1. MgCd2ZnSe4 (space group I-4): DD-r2SCANH with spin-orbit coupling theoretical band gap 2.56 eV
2. MnTa15O41 (space group C2): HSE06 theoretical band gap 0.35 eV
3. Ac4Al3CrO12 (space group P4/mmm): HSE06 theoretical band gap 4.97 eV
4. LiZn2AlS4 (space group Pc): HSE06 theoretical band gap 4.14 eV
5. Mg17AlTe18 (space group P2/m): HSE06 theoretical band gap 2.80 eV
6. Mn2Ga2Se5 (space group P-3m1): HSE06 theoretical band gap 0.73 eV
7. NaSr4Y(BO3)4 (space group P2/m): HSE06 theoretical band gap 5.60 eV
8. LaBO3 (space group C2/c): HSEsol theoretical band gap 6.58 eV
9. KYGeO4 (space group Pnma): HSE06 theoretical band gap 5.66 eV
10. Hf2NbSb2 (space group I4/mmm): r2SCAN theoretical band gap 0.00 eV
11. α-Cs2MoO4 (space group Pnma): r2SCAN theoretical band gap 5.07 eV
12. La12Cu11CoO36 (space group P-1): HSE06 theoretical band gap 1.74 eV
13. AgCuSiS3 (space group Cc): HSE06 theoretical band gap 2.29 eV
14. KLa6Hf10Se6S20 (space group C2/m): r2SCAN theoretical band gap 0.00 eV
15. NbO(AsO4) (space group Pna21): DD-r2SCANH with spin-orbit coupling theoretical band gap 5.48 eV
16. Li3Cu(SO4)2·2H2O (space group P1): HSE06 theoretical band gap 4.36 eV
17. La2Zr3RuSn2 (space group P4/mmm): r2SCAN theoretical band gap 0.00 eV
18. AlCrO3 (space group C2/c): HSE06 theoretical band gap 4.74 eV
19. AlTiO3 (space group Cc): r2SCAN+U theoretical band gap 1.39 eV
20. Sr4HfV3O12 (space group Pnnm): r2SCAN+U theoretical band gap 1.02 eV
21. CaGa2O(BO3)2 (space group R-3c): DD-r2SCANH with spin-orbit coupling theoretical band gap 8.17 eV
22. LaReO4(CO3) (space group P21): HSE06 theoretical band gap 4.81 eV
23. LiZnSiO3(OH) (space group P21): r2SCAN+D4 theoretical band gap 4.31 eV
24. Ag18AuHg3In6 (space group C2/m): r2SCAN theoretical band gap 0.00 eV